DFT results

When hexagonal Ti₆CoAl₂ (space group P6̄2m, No. 189) is calculated with DFT (r2SCAN), the net moment is 0.01 μB/atom.
We ran DFT (r2SCAN) on Sr2PtGe3 (space group Pmm2) and found that its volume is 24.8 Å³/atom.
We ran DFT (r2SCAN) on orthorhombic NbIrB₃ (space group Cmcm, No. 63) and found that its states at Fermi level with spin-orbit coupling is 0.25 per eV per atom and its cohesive energy with spin-orbit coupling is 6.78 eV/atom.
When GeIrTe (space group P21/c) is calculated with DFT (r2SCAN), the bulk over shear modulus is 1.51, the longitudinal sound speed is 4.84 km/s, the transverse sound speed is 2.87 km/s, the mean sound speed is 3.18 km/s, the Debye temperature is 347 K and the minimum lattice thermal conductivity is 0.79 W/(m K).
When monoclinic Cs₂NaCo(CN)₆ (space group P2₁/c, No. 14) is calculated with r2SCAN + SOC, the r2SCAN gap with the coupling is 4.82 eV.
When monoclinic Sc₆C₂Se₃S (space group C2/m, No. 12) is calculated with DFT (r2SCAN), the unscreened plasma energy of free electrons is 3.50 eV, the least unscreened plasma energy over polarisations is 2.43 eV, the lowest plasmon is 1.28 eV, the width of clear window above plasmon is 0.00 eV, the sunlight absorbed by an opaque piece is 64 % and the daylight through a 10 nm film is 46 %.
We ran DFT (r2SCAN) on monoclinic Ag₂B₂SeS₃ (space group C2, No. 5) and found that its mean Bader basin volume (Ag) is 18.9 Å³, its mean Bader basin volume (B) is 4.6 Å³, its mean Bader basin volume (Se) is 23.4 Å³ and its mean Bader basin volume (S) is 21.3 Å³.
We ran r2SCAN+rVV10 on monoclinic K₃SiTe₃ (space group C2/m, No. 12) and found that its mean electron mass is 0.62 m_e.
When tetragonal SbOF₃ (space group P4₂/mnm, No. 136) is calculated with r2SCAN+rVV10, the nearest neighbours (Sb–F) is 1.86 Å and the nearest neighbours (Sb–O) is 1.88 Å.
We ran r2SCAN+U on monoclinic Mg₂NiNb₂O₈ (space group C2/c, No. 15) and found that its volume is 10.9 Å³/atom.
We ran hybrid DFT (HSE06) on orthorhombic Cs₂Li₃GaS₄ (space group Ibam, No. 72) and found that its calculated least direct gap is 4.34 eV and its calculated band gap with spin-orbit coupling is 4.34 eV.
When tetragonal Cs₂AgNiCl₆ (space group I4/mmm, No. 139) is calculated with r2SCAN+U+rVV10, the energy of formation is -1.43 eV/atom.
We ran DFT (r2SCAN) on tetragonal LaNb₂Os₂ (space group I4/mmm, No. 139) and found that its states at Fermi level with spin-orbit coupling is 0.62 per eV per atom and its cohesive energy with spin-orbit coupling is 6.70 eV/atom.
When triclinic C₂₆H₁₈Br₂Cl₂CuN₄O₆S₂ (space group P1̄, No. 2) is calculated with r2SCAN+rVV10, the mean spins with what they induce (Cu) is 1 μB.
We ran DFT (r2SCAN) on YBi2RuO8 (space group Cmmm) and found that its log moment slope with log volume is 1.18 and its hydrostatic bulk modulus is 141 GPa.
We ran r2SCAN+rVV10 on K2PtCl6-type Rb₂TiCl₆ and found that its nearest neighbours (Ti–Cl) is 2.35 Å and its nearest neighbours (Rb–Cl) is 3.48 Å.